Calculated properties

compound & space group & theory & result & measured \\
\hline
CoGe$_3$Sc$_3$ & C2/m, monoclinic & r²SCAN & crystal density 5.56 g/cm3; decomposition energy ΔE$_d$ (compound minus competing phases) 4 meV atom⁻¹; energy of cohesion 4.87 eV atom⁻¹; density of states at the Fermi level 0.43 per eV per atom & - \\
orthorhombic dicalcium silicide & - & r²SCAN & crystal density 2.18 g/cm3; decomposition energy ΔE$_d$ (compound minus competing phases) -43 meV atom⁻¹; energy of cohesion 3.49 eV atom⁻¹ & density 2.17 g/cm³ (PbCl2 type) \\
Ca5Si2N6 & C2/c & r²SCAN & crystal density 3.07 g/cm3; decomposition energy ΔE$_d$ (compound minus competing phases) -31 meV atom⁻¹; energy of cohesion 5.08 eV atom⁻¹ & - \\
CaHgCd2Se4 & I-42m & r2SCAN+rVV10 & crystal density 5.39 g/cm3; decomposition energy ΔE$_d$ (compound minus competing phases) 116 meV atom⁻¹; energy of cohesion 2.95 eV atom⁻¹ & - \\
Ag$_3$Ba$_4$Li & Pmm2, orthorhombic & r2SCAN+rVV10 & crystal density 4.96 g/cm3; decomposition energy ΔE$_d$ (compound minus competing phases) 20 meV atom⁻¹; energy of cohesion 2.67 eV atom⁻¹; density of states at the Fermi level 0.81 per eV per atom & - \\
ilmenite cadmium titanate & - & r²SCAN & crystal density 5.85 g/cm3; decomposition energy ΔE$_d$ (compound minus competing phases) -27 meV atom⁻¹; energy of cohesion 5.40 eV atom⁻¹ & density 5.8 g/cm³ (ilmenite) \\
AlInMgSe$_4$ & I$\bar{4}$, tetragonal & r2SCAN+rVV10 & crystal density 4.25 g/cm3; decomposition energy ΔE$_d$ (compound minus competing phases) 4 meV atom⁻¹; energy of cohesion 3.75 eV atom⁻¹ & - \\
RuSb$_4$ & C2/m, monoclinic & r²SCAN & crystal density 7.35 g/cm3; decomposition energy ΔE$_d$ (compound minus competing phases) 57 meV atom⁻¹; energy of cohesion 3.41 eV atom⁻¹; density of states at the Fermi level 0.07 per eV per atom & - \\